{"formula": "MnGaGe", "sg": "P4/nmm", "case": "Si substituting for Ge, 1 in 8", "xc": "PBEsol", "energy of substitution [eV]": -0.31}
{"formula": "wurtzite-stannite Cu₂ZnSiS₄", "case": "Sb replacing Si (SbSi), 1 in 4", "xc": "r2SCAN", "energy of substitution [eV]": 2.66}
{"formula": "tau-MnAl", "sg": "P4/mmm, No. 123", "case": "Sb replacing Mn (SbMn), 1 in 16", "xc": "AM05", "remark": "doubtful: it includes the strain energy of another functional's geometry", "energy of substitution [eV]": 2.23}
{"formula": "trigonal Ga₄Al₂PSb₅", "sg": "P3m1, No. 156", "case": "Ge replacing Ga (GeGa) (site 4 of 4), 1 in 12", "xc": "PET-OMat-S (machine-learned potential)", "energy of substitution [eV]": 0.80}
{"formula": "PtSTe", "sg": "Pm", "case": "Cl substituting for S (site 3 of 4), 1 in 16", "xc": "rVV10", "energy of substitution [eV]": -0.15}
{"formula": "AgIn4AlTe8", "sg": "P-42m", "case": "Bi substituting for Te (next to 1 Ag and 2 In), 1 in 16", "xc": "PET-OMat-S (machine-learned potential)", "energy of substitution [eV]": 0.98}
{"formula": "trigonal WMoSTe₃", "sg": "P3m1, No. 156", "case": "Sb replacing S (SbS) (next to 3 Mo), 1 in 6", "xc": "rVV10", "energy of substitution [eV]": 1.71}
{"formula": "tetragonal MnFe₂Cd", "sg": "P4/mmm, No. 123", "case": "Mg replacing Mn (MgMn), 1 in 8", "xc": "PBEsol", "energy of substitution [eV]": -0.46}
{"formula": "tetragonal Y₂VPO₈", "sg": "I4̄m2, No. 119", "case": "N replacing P (N(P)), 1 in 4", "xc": "PBEsol", "energy of substitution [eV]": 9.61}
{"formula": "hexagonal Ir₃Co", "sg": "P6̄m2, No. 187", "case": "Fe replacing Ir (FeIr) (next to 12 Ir), 1 in 27", "xc": "MACE-MPA-0 (machine-learned potential)", "energy of substitution [eV]": -0.53}
{"formula": "stannite Cu2HgSnSe4", "sg": "I-42m", "case": "Mo substituting for Cu, 1 in 8", "xc": "r2SCAN+SOC", "remark": "doubtful: it includes the strain energy of another functional's geometry", "energy of substitution [eV]": 2.22}
{"formula": "monoclinic FeAsO₄", "sg": "C2, No. 5", "case": "Co replacing Fe (CoFe), 1 in 4", "xc": "PBEsol", "energy of substitution [eV]": 1.33}
{"formula": "cubic Co", "sg": "Fm3̄m, No. 225", "case": "substitutional Be atom (BeCo), 1 in 27", "xc": "PBEsol", "energy of substitution [eV]": -0.26}
{"formula": "Mg3TiZn8", "sg": "P3m1", "case": "In substituting for Mg (next to 4 Mg and 12 Zn), 1 in 9", "xc": "PBEsol", "energy of substitution [eV]": 0.40}
{"formula": "body-centered cubic Na", "case": "substitutional Zr atom (ZrNa), 1 in 32", "xc": "LDA", "remark": "doubtful: it includes the strain energy of another functional's geometry", "energy of substitution [eV]": 3.24}
{"formula": "La2Au4Ga3Si", "sg": "C222", "case": "In substituting for Au (site 1 of 3), 1 in 12", "xc": "PET-OMat-S (machine-learned potential)", "energy of substitution [eV]": 0.36}
{"formula": "Bi2STeCl2", "sg": "P3m1", "case": "I substituting for Cl (site 1 of 2), 1 in 8", "xc": "rVV10", "energy of substitution [eV]": 0.59}
{"formula": "orthorhombic LaCu₁₀In", "sg": "Pmmm, No. 47", "case": "Pt replacing Cu (PtCu) (site 3 of 5), 1 in 20", "xc": "MACE-MPA-0 (machine-learned potential)", "energy of substitution [eV]": -0.93}
{"formula": "tetragonal SrMgIn₃", "sg": "I4̄m2, No. 119", "case": "Ag replacing In (AgIn) (5-fold site), 1 in 15", "xc": "PET-OMAD-S (machine-learned potential)", "energy of substitution [eV]": -0.09}
{"formula": "orthorhombic GeS₂", "sg": "Fdd2, No. 43", "case": "vanadium replacing Ge (site 1 of 2), 1 in 12", "xc": "r2SCAN", "remark": "doubtful: it relaxed to a cell whose proportions differ from the given one's by over 8%", "energy of substitution [eV]": -1.05}
{"formula": "trigonal Hf₅S₃Se₅Te₂", "sg": "P3m1, No. 156", "case": "I replacing Se (ISe) (site 2 of 5), 1 in 15", "xc": "rVV10", "energy of substitution [eV]": 0.36}
{"formula": "tetragonal Mg₂Ir₅ZnB₂", "sg": "P4/mbm, No. 127", "case": "Pt replacing Ir (PtIr) (14-fold site), 1 in 20", "xc": "HSE06", "remark": "doubtful: it includes the strain energy of another functional's geometry", "energy of substitution [eV]": -0.51}
{"formula": "ZrSnS₄", "case": "Ga replacing Sn (GaSn) in a sheet, 1 in 6", "xc": "HSE06", "energy of substitution [eV]": 1.00}
{"formula": "triclinic SnGe₅S₃Te₃", "sg": "P1, No. 1", "case": "Ga replacing Ge (GaGe) (site 3 of 5), 1 in 10", "xc": "SOGGA", "remark": "doubtful: it includes the strain energy of another functional's geometry", "energy of substitution [eV]": -0.11}
{"formula": "trigonal HfTi₃Al₂", "sg": "P3̄m1, No. 164", "case": "Pb replacing Al (PbAl), 1 in 12", "xc": "optPBE-vdW", "remark": "doubtful: it includes the strain energy of another functional's geometry", "energy of substitution [eV]": 0.97}
{"formula": "w-AlN", "case": "Cl replacing N (ClN), 1 in 36", "xc": "MACE-MPA-0 (machine-learned potential)", "energy of substitution [eV]": 3.10}
{"formula": "monoclinic Al₂S₂ClBr", "sg": "Cm, No. 8", "case": "N replacing S (NS) (site 2 of 2), 1 in 12", "xc": "rVV10", "energy of substitution [eV]": 2.24}
{"formula": "rock-salt ZnO", "case": "Fe replacing Zn (FeZn), 1 in 16", "xc": "vdW-DF2", "remark": "doubtful: it includes the strain energy of another functional's geometry", "energy of substitution [eV]": 0.93}
{"formula": "monoclinic Y₂NiGe₆", "sg": "Pm, No. 6", "case": "Zr replacing Y (ZrY) (10-fold site), 1 in 8", "xc": "HSE06", "energy of substitution [eV]": 0.52}
{"formula": "CaY3Pt8", "sg": "P3m1", "case": "Cu substituting for Pt (site 2 of 4), 1 in 24", "xc": "PBEsol", "energy of substitution [eV]": 0.64}
{"formula": "orthorhombic Sc₂AlN₃", "sg": "Pmmn, No. 59", "case": "Ga replacing Sc (GaSc) (site 2 of 2), 1 in 16", "xc": "r2SCAN-L", "remark": "doubtful: it includes the strain energy of another functional's geometry", "energy of substitution [eV]": 3.99}
{"formula": "PdCuZn2", "sg": "P4/mmm", "case": "Ag substituting for Pd, 1 in 8", "xc": "BEEF-vdW", "energy of substitution [eV]": 1.21}